{"formula": "Ta5Ti3Si8", "sg": "No. 8", "xc": "optB88-vdW", "remark": "doubtful: it includes the strain energy of another functional's geometry", "energy of mixing from TiSi and TaSi in the Pnma structure [meV/atom]": -20.36}